Calculated properties

Q: What does ωB97M-V/SMD//B3LYP-D4 give for aqueous-phase scission of the silicon–nitrogen bond in SiF3-NHBH2 (a molecular model for SiBN) by the F⁻ ion (with 3 extra explicit water molecules and 1 M etchant, via an associative route) (remark: this method missed its lab check; ωB97M-V's Si-N barriers are far below those from measured etch rates)?
A: The gas-phase electronic part of the Gibbs energy barrier at 25 °C is 191.3 kJ/mol, the continuum solvation part of the Gibbs energy barrier at 25 °C is -117.5 kJ/mol, the zero-point part of the Gibbs energy barrier at 25 °C is -7.6 kJ/mol, the thermal enthalpy part of the Gibbs energy barrier at 25 °C is -8.3 kJ/mol and the entropic (-TΔS) part of the Gibbs energy barrier at 25 °C is 18.5 kJ/mol.

Task: estimate the PBEsol result for the band of the C-C stretch of CH bonded to two C and Ru (mixed with the bend of CH bonded to two C and Ru; the 2nd highest in wavenumber of 5 such; 2 modes per cell) at the reacting site after the step RuCp2 → Ru(C5H5)* + C5H5* on bare Ru(0001) (1.0 nm² cell) (remark: such values missed their lab check in r2SCAN+rVV10; the product may have lower forms).
Answer: harmonic wavenumber (intensity-weighted mean) 1269 cm-1

Q: What does rev-vdW-DF2 give for an ordered monolayer of the sulfonic acid C18H38O3S (R-SO3H → RSO3* + ½ H2, R = octadecyl) on unmodified platinum (111) (areal density 5 nm⁻², 1-molecule supercell) (remark: this kind of calculation missed its lab check; includes a rearrangement of the surface)?
A: The monolayer thickness (from the uncoated surface's top atom to the molecules', not counting H) is 22.3 Å.

Task: estimate the transition-state theory on r²SCAN+rVV10 result for a single Co adatom on Pt-substituted Mo(110) (Pt in 1/4 of the top layer) (remark: not checked against measurements; functionals disagree on its spin; the added element's arrangement is assumed; the prefactor is assumed, and may be tenfold off).
Answer: rate per path of exchange with a surface atom (25 °C) 0.0023 s⁻¹, rate per path of exchange with a surface atom (100 °C) 2.9 s⁻¹, rate per path of exchange with a surface atom (250 °C) 9700 s⁻¹ and rate per path of exchange with a surface atom (400 °C) 880000 s⁻¹

Task: estimate the r²SCAN result for V at the Cu(111)‖3C-SiC(111) coincidence interface, SiC being Si-terminated (area per solute 0.72 nm², supercell with 13:9 surface cells, rotation angle 13.9°, in-plane strains in SiC of -1.4% and -1.4%) (remark: this method missed its lab check; an idealized interface, with no sites tried inside the SiC; the conductor would break within itself first; includes a transfer of charge that parted faces wouldn't have).
Answer: Rice-Wang change in the work of separation per solute atom (negative if embrittling) (solute on the SiC fracture surface) 0.21 eV and change in the work of separation per area (solute on the SiC fracture surface) 0.05 J/m²

Q: What does G0W0@ωB97X-D3(BJ)//ωB97X-D3(BJ) give for gaseous Fe(C4H6)(CO)3 (name: (butadiene)tricarbonyliron) (remark: not checked against measurements)?
A: The binding energy of occupied level 1 (counted from the highest, with levels of like energy grouped) is 8.1 eV, the binding energy of occupied level 2 (counted from the highest, with levels of like energy grouped) is 8.6 eV, the binding energy of occupied level 3 (counted from the highest, with levels of like energy grouped) is 8.8 eV, the binding energy of occupied level 4 (counted from the highest, with levels of like energy grouped) is 8.9 eV, the binding energy of occupied level 5 (counted from the highest, with levels of like energy grouped) is 9.6 eV and the binding energy of occupied level 6 (counted from the highest, with levels of like energy grouped) is 11.7 eV.

Q: What does PBEsol give for wurtzite ZnO with 8.33% Cd on the cation sublattice ((0001) film, +3% epitaxial strain, one Zn44Cd4O48 SQS supercell) (remark: not checked against measurements; the gap is narrow, which makes responses unsure)?
A: The longitudinal sound speed along c at open circuit is 5.57 km/s.

Q: What does r²SCAN+rVV10//rev-vdW-DF2 give for CH3OH* → CH2OH* + H* on acac-precovered Rh(211) (1.7 acac/nm²) (1.78 nm² cell, acac: acetylacetonate) (remark: not checked against measurements; the slab's lower magnetic state isn't used)?
A: The reaction energy (each species adsorbed separately) is -0.19 eV.

Q: What does r²SCAN on HSE06 geometries give for an Al dopant on a Si site paired with an O-on-N antisite defect in Si2N2O in Cmc2_1 (charge -1, spin 1/2, about C1 symmetry, nucleus: O with 2 Si at 1.62 to 1.63 Å, 1.62 Å from the atom with the most spin) (remark: this charge is never the stable one; in a test radical the isotropic part was over 25% off the all-electron value)?
A: The isotropic ¹⁷O hyperfine coupling a is -43.5 MHz and the axial ¹⁷O hyperfine coupling b (A∥ = a + 2b) is -14.7 MHz.

Task: estimate the HSE06 result for a N dopant on an O site paired with a missing Al atom in θ-Al2O3 (charge -3, spin 1/2, on the Al site with 4 O at a mean 1.77 Å and the O site with 3 Al at a mean 1.83 Å, about Cs symmetry, nucleus: Al with 4 O at 1.76 to 1.83 Å, 2.47 Å from the atom with the most spin, mean of 2 alike).
Answer: quadrupole coupling eQVzz/h of ²⁷Al -9.54 MHz, field-gradient asymmetry η 0.69, net spin on the atom (in its Voronoi cell) -0.004 electrons, net s spin on the atom (in its PAW sphere) -0.001 electrons, net p spin on the atom (in its PAW sphere) -0.001 electrons and net d spin on the atom (in its PAW sphere) -0.001 electrons

Task: estimate the ωB97M-V/C-PCM//B3LYP-D4 result for the aqueous reaction Si(NH2)F2-N(SiH3)2 + H3PO4 + H3O⁺ (Si–N cleavage, silicon nitride cluster model) (3 additional explicit water molecules, 1 M preassociated etchant, associative pathway) (remark: this method missed its lab check; probably overstates the barrier, as another protonated group would leave first; ωB97M-V's Si-N barriers are far below those from measured etch rates).
Answer: Gibbs energy barrier at 25 °C (largest rise from the reactants or any minimum reached first) 34.5 kJ/mol and log10 of the Eyring rate per bond in s⁻¹ (25 °C, 1 mol/L of preassociated etchant) 6.8

Task: estimate the r²SCAN result for an Zn atom dissolved interstitially in amorphous SnO2 (charge state q = +2, arithmetic mean over cells) (remark: a learned potential made the glass).
Answer: Bader charge of Zn (at the start of migration) 1.33 e, net spin moment (at the start of migration) 0.0 μB, distance from Zn to its nearest atom (at the start of migration) 1.90 Å and strain energy of the glass (at the start of migration) 1.54 eV